r²SCAN predicts that an O atom (bonded to 1 In, 1 Ga and 2 Zn; 3.62 Å from the defect) at an O vacancy (charge +2; the missing O was bonded to 2 Ga and 1 Zn; nearest metals Ga at 1.6 Å, Zn at 1.9 Å, Zn at 2.5 Å, Ga at 2.8 Å and Zn at 3.1 Å) in amorphous InGaZnO4 (remark: such values missed their lab check; a learned potential made the glass; includes a lasting rearrangement of the glass) has a ¹⁷O quadrupole coupling constant (C_Q) of -2.08 MHz and a quadrupole asymmetry parameter η of 0.20.